Relaxed structures from a DFT study of these cases:
- C on Si's site with added H near the interface of nitrided SiO2 on the polar faces of 4H-SiC
- C on Si's site near the interface of nitrided SiO2 on the polar faces of 4H-SiC

They can include metastable forms and reference structures, such as a clean host or a free molecule. Learned potentials proposed many of the starting structures, and made any amorphous part.

A periodic cell (C84H4N13O62Si121, charge +3), relaxed in r2SCAN:
284
Lattice="11.0972 0 0 -0.4268 11.089 0 -0.4669 -0.38 26.8402" pbc="T T T"
C 7.964 0.725 0.543
C 2.002 2.08 0.713
C 6.307 6.525 0.744
C 3.25 7.284 0.661
C 0.205 7.949 0.653
C 10.104 2.963 0.789
N 4.981 1.398 0.928
C 1.188 5.07 0.861
N 8.365 8.809 0.897
N 5.386 9.593 0.867
N 2.432 10.28 0.948
N 10.523 10.995 0.905
N 7.063 3.627 0.969
N 4.161 4.297 0.978
N 9.219 5.847 1.004
Si 7.088 10.042 1.238
Si 9.7 1.166 1.295
Si 6.657 1.922 1.341
Si 5.01 7.894 1.274
Si 1.976 8.605 1.334
Si 10.03 9.327 1.291
Si 1.555 0.359 1.351
Si 3.728 2.602 1.353
Si 0.736 3.345 1.417
Si 8.745 4.152 1.412
Si 5.807 4.783 1.435
Si 2.913 5.513 1.426
Si 8.032 7.102 1.401
Si 4.123 10.789 1.354
Si -0.185 6.258 1.451
C 9.667 1.155 3.212
C 6.684 1.877 3.248
C 4.968 7.785 3.185
C 1.976 8.516 3.225
C 10.118 9.259 3.214
C 7.112 10.046 3.179
C 4.127 10.75 3.249
C 1.562 0.402 3.252
C 3.686 2.605 3.261
C 0.718 3.356 3.294
C 8.797 4.108 3.284
C 5.824 4.836 3.308
C 2.854 5.577 3.297
C -0.145 6.316 3.302
C 7.952 7.074 3.277
Si 8.815 10.517 3.839
Si 6.259 0.162 3.874
Si 3.27 0.888 3.886
Si 0.28 1.629 3.884
Si 8.38 2.377 3.882
Si 5.387 3.099 3.913
Si 2.428 3.84 3.913
Si 10.507 4.591 3.895
Si 7.522 5.344 3.915
Si 4.554 6.075 3.901
Si 1.565 6.803 3.902
Si 9.667 7.564 3.901
Si 6.679 8.322 3.856
Si 3.696 9.032 3.865
Si 0.706 9.782 3.889
C 8.825 10.502 5.748
C 6.268 0.146 5.779
C 3.291 0.87 5.782
C 0.292 1.635 5.791
C 8.39 2.369 5.78
C 5.379 3.089 5.828
C 2.417 3.839 5.81
C 10.493 4.619 5.761
C 7.513 5.341 5.799
C 4.552 6.072 5.79
C 1.564 6.81 5.795
C 9.664 7.575 5.789
C 6.673 8.298 5.764
C 3.699 9.01 5.77
C 0.727 9.784 5.812
Si 1.606 0.435 6.433
Si 9.679 1.131 6.388
Si 6.688 1.866 6.414
Si 3.663 2.571 6.444
Si 0.671 3.397 6.355
Si 8.795 4.11 6.392
Si 5.812 4.825 6.426
Si 2.853 5.571 6.41
Si -0.158 6.337 6.396
Si 7.957 7.063 6.412
Si 4.981 7.783 6.415
Si 1.999 8.527 6.423
Si 10.109 9.292 6.417
Si 7.122 10.007 6.401
Si 4.145 10.724 6.41
C 0.536 3.531 8.191
C 9.698 1.129 8.267
C 6.694 1.863 8.304
C 8.758 4.122 8.264
C 5.779 4.789 8.316
C 2.851 5.553 8.289
C -0.172 6.376 8.273
C 7.961 7.062 8.305
C 4.987 7.767 8.306
C 2.004 8.522 8.32
C 10.148 9.329 8.312
C 7.137 9.999 8.296
C 4.168 10.698 8.312
C 1.719 0.54 8.393
C 3.56 2.459 8.398
H 1.28 2.816 8.52
Si 10.016 2.883 8.842
Si 7.996 0.625 8.94
Si 7.094 3.598 8.938
Si 1.116 5.171 8.868
Si 9.246 5.825 8.927
Si 6.253 6.529 8.949
Si 8.427 8.79 8.945
Si -0.077 -0.035 8.978
Si 5.033 1.302 8.974
Si 4.076 4.287 8.991
Si 3.292 7.268 8.964
Si 0.285 8.058 8.957
Si 5.446 9.468 8.953
Si 2.494 10.2 8.993
C 2.422 1.706 9.077
C 2.155 1.969 10.538
C 10.101 2.823 10.684
C 1.177 5.096 10.721
C 8.011 0.62 10.831
C 5.035 1.334 10.845
C 7.149 3.584 10.826
C 9.28 5.795 10.823
C 6.286 6.529 10.838
C 8.433 8.771 10.834
C 5.437 9.463 10.85
C -0.09 -0.103 10.858
C 4.156 4.315 10.872
C 3.295 7.25 10.863
C 0.294 8.011 10.858
C 2.459 10.191 10.878
Si 0.77 3.3 11.046
Si 9.723 1.139 11.446
Si 8.88 4.057 11.431
Si 8 7.038 11.445
Si 1.616 0.348 11.5
Si 6.731 1.86 11.46
Si 3.756 2.58 11.454
Si 5.881 4.811 11.494
Si 2.85 5.527 11.499
Si -0.111 6.264 11.486
Si 5 7.733 11.509
Si 2.001 8.466 11.507
Si 10.131 9.268 11.494
Si 7.138 9.987 11.473
Si 4.172 10.699 11.493
C 0.819 3.247 12.782
C 9.754 1.152 13.332
C 6.718 1.865 13.318
C 3.718 2.575 13.348
C 8.937 4.024 13.335
C 8.02 7.038 13.302
C 5.932 4.809 13.395
C 2.847 5.475 13.422
C -0.098 6.22 13.423
C 4.992 7.698 13.421
C 1.993 8.453 13.378
C 10.136 9.291 13.391
C 7.136 9.989 13.352
C 4.17 10.685 13.368
C 1.63 0.386 13.472
Si -0.327 4.342 13.83
Si 0.391 1.806 13.866
Si 8.436 2.344 13.943
Si 2.245 3.704 13.86
Si 7.694 5.31 13.933
Si 6.282 0.144 13.979
Si 3.363 0.862 14.02
Si 5.45 3.109 14.008
Si 9.697 7.559 13.972
Si 6.721 8.243 13.994
Si 3.704 8.959 13.953
Si 8.826 10.537 13.967
Si 4.571 5.942 14.072
Si 1.586 6.707 14.105
Si 0.74 9.713 14.088
C 0.763 3.276 15.122
O 7.987 5.42 15.536
H 6.729 8.236 15.472
O 3.66 0.955 15.634
O 8.422 2.184 15.573
O 3.505 8.924 15.567
O 8.577 10.736 15.591
N 6.327 0.406 15.707
O 4.561 5.662 15.698
N 9.525 7.751 15.673
N 5.386 3.092 15.754
N 0.756 9.406 15.822
N 1.657 6.775 15.867
Si 7.951 0.752 16.226
H 0.72 3.273 16.209
Si 5.074 1.454 16.32
Si 2.155 8.419 16.322
Si 9.017 6.288 16.446
O 10.395 5.415 16.682
Si -0.611 8.758 16.716
Si 5.025 4.487 16.755
Si 0.635 6.229 17.196
O 6.142 5.17 17.713
O 0.051 7.662 17.722
O 7.936 0.876 17.796
O 3.92 3.92 17.829
O 8.252 6.741 17.758
O 2.611 8.399 17.839
O 9.768 9.672 17.832
O 4.918 1.516 17.927
Si 6.893 6.346 18.537
O 1.177 5.635 18.618
O 5.986 7.681 18.682
O 0.292 0.628 18.829
Si 3.997 2.586 18.772
O 2.521 1.975 18.971
Si 10.018 10.453 19.23
Si 7.632 0.381 19.304
O 6.032 10.344 19.326
Si 2.487 8.841 19.381
O 2.089 10.406 19.376
Si 1.731 0.723 19.578
Si 5.554 8.834 19.742
O 9.009 -0.267 19.802
O 7.446 5.815 19.95
Si 0.697 6.362 20.035
O 3.967 8.758 20.006
O 10.157 6.212 20.126
O 1.446 7.82 20.102
O 7.426 1.73 20.163
O 4.629 2.826 20.227
O -0.37 9.784 20.565
Si 8.817 5.524 20.765
O 8.934 3.9 20.887
O 6.253 8.447 21.142
O 1.423 0.843 21.179
Si 7.928 2.715 21.361
O 1.211 5.631 21.394
Si 5.129 2.625 21.748
Si 0.207 10.655 21.831
O 6.552 3.381 21.926
O 5.408 1.074 22.151
O 8.584 6.154 22.232
O 7.568 10.457 22.176
O 8.667 1.852 22.524
Si 6.595 9.219 22.501
O 10.523 0.025 22.778
O 3.991 3.138 22.765
O 1.254 9.889 22.812
Si 8.974 0.336 23.004
Si 1.31 5.779 22.989
O 5.282 9.801 23.242
O 2.369 6.921 23.437
Si 5.258 0.233 23.521
Si 7.731 6.642 23.488
O 7.328 8.189 23.468
O 1.83 4.384 23.586
O 6.401 5.729 23.68
O -0.076 6.155 23.733
O 3.705 0.22 23.896
Si 3.19 3.667 24.047
Si 2.015 10.36 24.164
O 8.633 0.034 24.585
O 6.124 0.866 24.769
O 4.198 4.69 24.809
Si 5.295 5.868 24.829
O 8.641 6.574 24.817
O 4.579 7.327 24.766
Si 2.985 7.544 24.775
O 2.534 9.059 24.966
O 1.485 0.136 25.139
O 2.651 2.541 25.086
Si 10.124 6.065 25.062
O -0.068 2.181 25.205
O 8.241 2.398 25.351
Si 7.585 0.886 25.484
O 9.975 4.497 25.47
Si 1.41 1.666 25.661
Si 9.715 2.931 25.798
O 2.5 6.704 26.129
O -0.28 7.188 26.11
O 6.129 5.873 26.224
H 0.77 4.686 26.61

A periodic cell (C84H4N13O62Si121, net moment 1 μB), relaxed in r2SCAN:
284
Lattice="11.0972 0 0 -0.4268 11.089 0 -0.4669 -0.38 26.8402" pbc="T T T"
C 7.983 0.7 0.552
C 2.026 2.058 0.717
C 3.284 7.289 0.703
C 0.206 7.945 0.699
C 10.127 2.938 0.804
C 6.34 6.512 0.765
N 5.004 1.376 0.93
C 1.214 5.057 0.871
N 8.375 8.783 0.9
N 5.405 9.564 0.872
N 2.448 10.248 0.946
N 10.541 10.968 0.905
N 7.096 3.606 0.984
N 4.193 4.284 0.98
N 9.249 5.82 1.017
Si 9.726 1.133 1.315
Si 5.027 7.851 1.286
Si 1.991 8.551 1.342
Si 10.046 9.286 1.309
Si 7.103 10.005 1.262
Si 1.575 0.323 1.364
Si 6.678 1.901 1.362
Si 3.756 2.587 1.367
Si 0.762 3.33 1.431
Si 8.778 4.133 1.445
Si 5.842 4.773 1.448
Si 2.943 5.514 1.433
Si 8.048 7.073 1.415
Si 4.138 10.756 1.366
Si -0.16 6.245 1.478
C 9.68 1.132 3.22
C 4.993 7.771 3.202
C 1.989 8.501 3.241
C 10.127 9.237 3.225
C 7.127 10.027 3.192
C 1.576 0.379 3.253
C 6.704 1.856 3.256
C 3.708 2.589 3.263
C 0.745 3.331 3.297
C 8.834 4.085 3.314
C 5.854 4.821 3.316
C 2.881 5.564 3.3
C -0.121 6.281 3.331
C 7.98 7.053 3.29
C 4.14 10.732 3.253
Si 6.274 0.137 3.884
Si 3.283 0.868 3.893
Si 0.298 1.603 3.889
Si 8.403 2.35 3.9
Si 5.413 3.084 3.917
Si 2.451 3.827 3.917
Si 10.553 4.552 3.942
Si 7.556 5.323 3.935
Si 4.584 6.062 3.909
Si 1.589 6.789 3.914
Si 9.691 7.535 3.918
Si 6.699 8.295 3.866
Si 3.71 9.004 3.868
Si 0.722 9.748 3.891
Si 8.836 10.484 3.853
C 6.273 0.134 5.785
C 3.286 0.869 5.784
C 0.295 1.605 5.777
C 8.403 2.347 5.792
C 5.405 3.084 5.819
C 2.446 3.839 5.797
C 10.563 4.552 5.833
C 7.557 5.315 5.817
C 4.584 6.064 5.792
C 1.585 6.8 5.8
C 9.694 7.533 5.806
C 6.697 8.279 5.774
C 3.712 9.003 5.776
C 0.731 9.758 5.802
C 8.835 10.476 5.759
Si 1.587 0.406 6.43
Si 9.684 1.107 6.395
Si 6.694 1.856 6.423
Si 3.685 2.586 6.438
Si 0.76 3.308 6.435
Si 8.838 4.076 6.418
Si 5.843 4.816 6.431
Si 2.877 5.575 6.402
Si -0.121 6.295 6.423
Si 7.98 7.045 6.425
Si 4.996 7.783 6.418
Si 2.008 8.524 6.427
Si 10.121 9.261 6.419
Si 7.128 9.996 6.407
Si 4.139 10.727 6.412
C 1.629 0.544 8.343
C 9.674 1.098 8.273
C 6.669 1.865 8.311
C 3.538 2.519 8.339
C 0.862 3.187 8.335
C 8.852 4.074 8.288
C 5.825 4.795 8.317
C 2.889 5.621 8.264
C -0.114 6.279 8.297
C 7.986 7.038 8.317
C 4.999 7.782 8.311
C 1.999 8.552 8.324
C 10.142 9.276 8.31
C 7.128 9.993 8.302
C 4.142 10.721 8.307
Si -0.099 -0.066 8.941
Si 7.968 0.629 8.936
Si 4.945 1.36 8.942
C 2.027 2.04 8.871
Si 10.129 2.807 8.873
Si 7.129 3.585 8.939
Si 1.219 5.052 8.905
Si 9.28 5.796 8.936
Si 6.264 6.535 8.948
Si 8.42 8.778 8.942
Si 5.424 9.495 8.947
Si 4.07 4.309 8.962
Si 3.291 7.312 8.955
Si 0.301 8.017 8.954
Si 2.43 10.286 8.958
H 2.488 3.904 9.6
C 2.026 2.087 10.531
C 10.077 2.835 10.717
C -0.118 -0.09 10.839
C 7.983 0.636 10.832
C 4.988 1.364 10.831
C 7.136 3.599 10.832
C 1.16 5.129 10.769
C 9.272 5.804 10.837
C 6.276 6.55 10.843
C 8.415 8.784 10.836
C 5.415 9.488 10.848
C 4.157 4.345 10.879
C 3.28 7.282 10.865
C 0.279 8.029 10.862
C 2.426 10.239 10.863
Si 0.734 3.332 11.098
Si 1.588 0.414 11.447
Si 9.703 1.148 11.44
Si 6.695 1.875 11.44
Si 3.69 2.6 11.411
Si 8.863 4.065 11.434
Si 7.991 7.051 11.439
Si 5.874 4.83 11.486
Si 2.845 5.556 11.508
Si -0.125 6.292 11.493
Si 4.988 7.757 11.497
Si 1.984 8.506 11.489
Si 10.117 9.288 11.477
Si 7.119 10.002 11.458
Si 4.141 10.728 11.465
C 0.765 3.3 12.832
C 9.725 1.171 13.337
C 6.683 1.885 13.31
C 3.68 2.604 13.336
C 8.001 7.06 13.306
C 7.111 10.011 13.347
C 8.908 4.049 13.352
C 5.911 4.835 13.4
C 2.829 5.508 13.439
C -0.124 6.253 13.445
C 4.971 7.726 13.42
C 1.97 8.489 13.374
C 10.113 9.315 13.387
C 4.139 10.713 13.353
C 1.597 0.424 13.46
Si 6.255 0.162 13.949
Si 0.364 1.834 13.878
Si 8.407 2.361 13.928
Si 2.22 3.732 13.87
Si -0.358 4.372 13.864
Si 7.672 5.331 13.93
Si 3.686 8.987 13.934
Si 3.332 0.889 13.99
Si 5.417 3.128 13.976
Si 9.679 7.584 13.962
Si 6.702 8.265 13.978
Si 8.804 10.556 13.951
Si 4.558 5.968 14.063
Si 1.57 6.737 14.091
Si 0.72 9.75 14.06
C 0.739 3.3 15.161
O 7.967 5.451 15.544
H 6.714 8.258 15.459
O 3.629 0.975 15.619
O 8.384 2.197 15.569
O 3.491 8.955 15.558
O 8.55 10.744 15.587
N 6.295 0.415 15.694
N 5.355 3.108 15.74
O 4.558 5.693 15.705
N 9.509 7.782 15.674
N 0.736 9.445 15.815
N 1.638 6.811 15.87
Si 7.918 0.76 16.199
H 0.711 3.286 16.25
Si 5.045 1.468 16.289
Si 2.135 8.457 16.298
Si 8.998 6.323 16.437
Si 5.013 4.5 16.733
O 10.372 5.452 16.708
Si -0.62 8.789 16.7
Si 0.619 6.271 17.187
O 6.133 5.167 17.712
O 0.034 7.701 17.728
O 7.912 0.874 17.779
O 3.919 3.94 17.836
O 8.234 6.77 17.76
O 2.588 8.451 17.827
O 9.758 9.701 17.83
O 4.896 1.522 17.907
Si 6.882 6.345 18.525
O 1.167 5.671 18.615
O 5.964 7.673 18.692
O 0.29 0.653 18.827
Si 3.997 2.597 18.757
O 2.513 2.003 18.98
Si 10.013 10.478 19.221
Si 7.622 0.389 19.284
O 6.033 10.339 19.33
Si 2.472 8.866 19.369
O 2.088 10.437 19.401
Si 1.724 0.751 19.582
Si 5.542 8.834 19.744
O 9.008 -0.231 19.797
O 7.438 5.806 19.937
Si 0.685 6.386 20.033
O 3.953 8.772 19.998
O 7.409 1.738 20.145
O 10.143 6.221 20.121
O 1.433 7.847 20.1
O 4.633 2.811 20.219
O -0.377 9.812 20.56
Si 8.807 5.522 20.756
O 8.93 3.894 20.873
O 6.232 8.442 21.146
O 1.403 0.875 21.18
Si 7.92 2.711 21.348
O 1.193 5.661 21.396
Si 5.129 2.619 21.743
Si 0.205 10.675 21.832
O 6.549 3.387 21.912
O 5.438 1.075 22.154
O 8.57 6.142 22.222
O 7.589 10.426 22.161
O 8.651 1.835 22.503
Si 6.601 9.204 22.506
O 10.519 0.034 22.781
O 3.983 3.121 22.752
O 1.262 9.906 22.794
Si 8.965 0.325 23.006
Si 1.293 5.784 23.001
O 5.302 9.807 23.247
O 2.349 6.922 23.449
Si 5.276 0.238 23.531
O 1.83 4.373 23.547
Si 7.727 6.611 23.497
O 7.332 8.164 23.459
O 6.394 5.705 23.671
O -0.098 6.128 23.739
O 3.715 0.23 23.864
Si 3.183 3.661 24.038
Si 2.034 10.359 24.154
O 8.615 0.008 24.573
O 4.589 7.317 24.707
O 6.135 0.865 24.777
O 4.196 4.68 24.783
Si 5.295 5.86 24.837
O 8.634 6.534 24.812
Si 2.992 7.526 24.795
O 2.574 9.062 24.928
O 1.502 0.131 25.122
O 2.645 2.533 25.067
Si 10.124 6.05 25.1
O -0.058 2.157 25.212
O 8.265 2.365 25.353
Si 7.595 0.863 25.516
O 9.977 4.467 25.465
Si 1.42 1.652 25.681
Si 9.729 2.909 25.825
O 2.52 6.708 26.125
O -0.293 7.142 26.128
O 6.129 5.854 26.216
H 0.789 4.685 26.621

A periodic cell (C84H4N13O62Si121, net moment 1 μB), relaxed in r2SCAN:
284
Lattice="11.0972 0 0 -0.4268 11.089 0 -0.4669 -0.38 26.8402" pbc="T T T"
C 8.005 0.705 0.547
C 2.046 2.063 0.72
C 3.303 7.294 0.706
C 0.225 7.95 0.701
C 10.149 2.942 0.805
C 6.359 6.523 0.758
N 5.024 1.383 0.929
C 1.234 5.062 0.875
N 8.397 8.792 0.898
N 5.424 9.572 0.874
N 10.564 10.973 0.907
N 7.118 3.614 0.978
N 4.213 4.291 0.979
N 9.271 5.828 1.016
N 2.468 10.254 0.951
Si 9.748 1.138 1.314
Si 5.045 7.859 1.287
Si 2.01 8.557 1.346
Si 10.068 9.293 1.311
Si 7.123 10.012 1.261
Si 1.597 0.329 1.37
Si 6.703 1.907 1.353
Si 3.777 2.595 1.369
Si 0.783 3.335 1.434
Si 8.8 4.14 1.442
Si 5.864 4.786 1.437
Si 2.963 5.519 1.437
Si 8.07 7.082 1.41
Si 4.157 10.764 1.37
Si -0.139 6.251 1.482
C 9.704 1.135 3.219
C 6.735 1.859 3.24
C 5.011 7.779 3.204
C 2.007 8.507 3.247
C 10.149 9.245 3.228
C 7.147 10.033 3.191
C 1.599 0.386 3.26
C 3.736 2.599 3.266
C 0.768 3.334 3.302
C 8.859 4.092 3.311
C 5.881 4.84 3.3
C 2.9 5.569 3.305
C -0.098 6.286 3.336
C 8.003 7.064 3.285
C 4.159 10.741 3.258
Si 6.295 0.146 3.882
Si 3.305 0.879 3.904
Si 0.319 1.607 3.893
Si 8.43 2.356 3.892
Si 5.46 3.099 3.887
Si 2.473 3.832 3.926
Si 10.578 4.555 3.947
Si 7.583 5.335 3.924
Si 4.604 6.068 3.909
Si 1.611 6.794 3.922
Si 9.713 7.541 3.918
Si 6.718 8.301 3.865
Si 3.728 9.013 3.872
Si 0.743 9.756 3.9
Si 8.855 10.489 3.854
C 6.291 0.144 5.784
C 3.308 0.894 5.803
C 0.309 1.605 5.781
C 8.438 2.352 5.783
C 5.484 3.11 5.761
C 2.471 3.832 5.814
C 10.591 4.55 5.842
C 7.592 5.332 5.802
C 4.599 6.067 5.796
C 1.607 6.803 5.812
C 9.716 7.537 5.805
C 6.711 8.283 5.774
C 3.726 9.013 5.779
C 0.748 9.77 5.815
C 8.849 10.477 5.76
Si 1.596 0.423 6.448
Si 9.7 1.105 6.399
Si 6.736 1.866 6.409
Si 3.792 2.623 6.388
Si 8.859 4.082 6.413
Si 5.886 4.837 6.413
Si 2.892 5.568 6.421
Si -0.101 6.296 6.426
Si 8.002 7.056 6.421
Si 5.007 7.79 6.418
Si 2.022 8.532 6.435
Si 10.134 9.262 6.422
Si 7.139 10 6.408
Si 4.153 10.741 6.415
Si 0.776 3.292 6.457
C 3.949 2.681 8.225
C 9.676 1.084 8.276
C 6.75 1.864 8.299
C 8.843 4.087 8.283
C 5.894 4.857 8.301
C 2.887 5.568 8.298
C -0.103 6.267 8.302
C 8.002 7.051 8.314
C 4.994 7.784 8.31
C 2.001 8.56 8.332
C 10.124 9.248 8.313
C 7.124 9.989 8.303
C 4.139 10.747 8.31
C 1.54 0.519 8.373
C 0.778 3.16 8.378
H 2.942 2.389 8.554
Si 7.988 0.62 8.933
Si 5.052 1.375 8.917
Si 10.069 2.806 8.885
Si 7.144 3.6 8.932
Si 4.2 4.373 8.928
Si 1.197 5.029 8.916
Si 9.28 5.799 8.938
Si 6.291 6.566 8.942
Si 8.413 8.771 8.945
Si 5.412 9.502 8.945
Si -0.146 -0.112 8.954
Si 3.283 7.3 8.959
Si 0.3 8.011 8.96
Si 2.416 10.31 8.976
C 1.503 1.916 9.063
C 1.895 2.049 10.557
C 10.038 2.832 10.729
C 7.964 0.63 10.833
C 4.975 1.364 10.806
C 7.116 3.6 10.828
C 4.131 4.337 10.831
C 1.153 5.105 10.767
C 9.26 5.799 10.841
C 6.263 6.547 10.839
C 8.395 8.773 10.839
C 5.397 9.486 10.845
C -0.153 -0.115 10.85
C 3.265 7.276 10.865
C 0.266 8.017 10.867
C 2.404 10.243 10.875
Si 0.681 3.337 11.138
Si 3.649 2.591 11.348
Si 6.676 1.875 11.436
Si 8.836 4.064 11.445
Si 7.975 7.044 11.444
Si 1.54 0.39 11.485
Si 9.679 1.139 11.45
Si 5.846 4.822 11.473
Si 2.833 5.541 11.488
Si -0.133 6.277 11.494
Si 4.973 7.754 11.494
Si 1.97 8.501 11.491
Si 10.094 9.27 11.487
Si 7.101 9.997 11.459
Si 4.124 10.731 11.457
C 0.721 3.308 12.861
C 9.7 1.166 13.348
C 6.659 1.882 13.304
C 3.644 2.596 13.295
C 7.981 7.054 13.31
C 7.09 10.006 13.347
C 4.119 10.712 13.346
C 8.882 4.047 13.363
C 5.883 4.831 13.387
C 2.812 5.499 13.427
C -0.142 6.247 13.448
C 4.952 7.723 13.416
C 1.952 8.484 13.376
C 10.091 9.305 13.396
C 1.565 0.414 13.477
Si 6.233 0.159 13.944
Si 0.336 1.831 13.899
Si 8.38 2.357 13.932
Si 2.197 3.727 13.867
Si -0.387 4.374 13.893
Si 7.643 5.326 13.932
Si 3.668 8.985 13.93
Si 3.308 0.887 13.976
Si 5.384 3.123 13.954
Si 9.66 7.576 13.967
Si 6.681 8.261 13.979
Si 8.782 10.548 13.957
Si 4.536 5.965 14.054
Si 1.554 6.729 14.087
Si 0.699 9.74 14.071
C 0.725 3.294 15.184
O 7.939 5.449 15.548
H 6.692 8.255 15.46
O 3.606 0.982 15.604
O 8.355 2.191 15.573
O 3.475 8.951 15.556
O 8.525 10.735 15.592
N 6.271 0.412 15.689
N 5.322 3.109 15.721
O 4.542 5.696 15.698
N 9.492 7.773 15.68
N 0.722 9.431 15.822
N 1.623 6.798 15.867
Si 7.892 0.752 16.2
Si 5.022 1.47 16.276
H 0.713 3.275 16.273
Si 2.123 8.443 16.297
Si 8.976 6.315 16.44
Si 4.993 4.5 16.723
O 10.351 5.443 16.708
Si -0.634 8.776 16.706
Si 0.604 6.258 17.184
O 6.116 5.161 17.707
O 0.022 7.686 17.73
O 7.889 0.864 17.779
O 3.903 3.939 17.831
O 8.215 6.765 17.764
O 2.583 8.43 17.825
O 9.751 9.691 17.835
O 4.88 1.523 17.894
Si 6.864 6.335 18.529
O 1.156 5.659 18.611
Si 3.984 2.595 18.75
O 5.945 7.661 18.702
O 0.275 0.652 18.829
O 2.501 1.998 18.967
Si 10.004 10.473 19.224
Si 7.609 0.379 19.284
O 6.019 10.331 19.334
Si 2.46 8.857 19.363
O 2.072 10.428 19.379
Si 1.715 0.745 19.572
O 8.995 -0.24 19.793
Si 5.527 8.826 19.751
O 7.426 5.795 19.939
Si 0.676 6.377 20.029
O 3.937 8.77 20.002
O 7.399 1.729 20.143
O 10.135 6.211 20.115
O 1.42 7.841 20.095
O 4.622 2.8 20.213
O -0.383 9.813 20.564
Si 8.8 5.513 20.752
O 8.925 3.884 20.864
O 1.412 0.87 21.173
O 6.218 8.439 21.154
Si 7.912 2.705 21.342
O 1.188 5.658 21.395
Si 5.124 2.616 21.737
Si 0.208 10.677 21.831
O 6.542 3.388 21.9
O 5.438 1.075 22.156
O 8.574 6.131 22.22
O 7.599 10.416 22.157
O 8.641 1.831 22.5
Si 6.606 9.201 22.509
O 3.982 3.125 22.746
O 10.525 0.048 22.777
O 1.265 9.911 22.796
Si 8.967 0.324 23
Si 1.296 5.785 23
O 5.317 9.813 23.26
O 2.354 6.921 23.448
Si 5.286 0.242 23.538
Si 7.736 6.606 23.495
O 7.342 8.159 23.456
O 1.833 4.375 23.551
O 6.402 5.702 23.668
O -0.093 6.134 23.74
O 3.724 0.228 23.871
Si 3.189 3.665 24.037
Si 2.04 10.36 24.156
O 8.621 0.005 24.567
O 4.596 7.32 24.695
O 6.146 0.876 24.779
O 4.205 4.683 24.78
Si 5.303 5.864 24.831
O 8.642 6.531 24.812
Si 2.998 7.525 24.793
O 2.577 9.06 24.928
O 1.513 0.132 25.128
O 2.66 2.535 25.068
Si 10.134 6.053 25.104
O -0.04 2.161 25.212
O 8.286 2.365 25.351
Si 7.61 0.866 25.513
O 9.995 4.47 25.468
Si 1.437 1.654 25.684
Si 9.748 2.912 25.826
O 2.536 6.71 26.128
O -0.281 7.147 26.131
O 6.142 5.87 26.206
H 0.808 4.691 26.625
